Compound & Symmetry & Case & Theory & Remark & Adsorption energy per N atom (against ½ N2, negative if bound, without zero-point energy) [eV] \\
\hline
niobium monoarsenide & I4$_1$md, tetragonal & free-standing (112) nanofilm (thickness 0.68 nm), 6-atomic-layer slab, asymmetric termination, ordered N adsorption on the Nb-terminated top side at a coverage of 3.2 × 10¹⁴ atoms/cm² & PBEsol on rescaled r2SCAN geometries & not checked against measurements & -1.40 \\
cobalt monosilicide & P2$_1$3, cubic & free-standing (100) nanofilm (thickness 1.75 nm), 32-atomic-layer slab, both surfaces Co/Si-terminated and cut 0.87 Å above the next Co/Si layer, ordered N adlayer on the top surface at 5.2 atoms/nm² & RPBE on rescaled r2SCAN geometries & not checked against measurements & 0.39 \\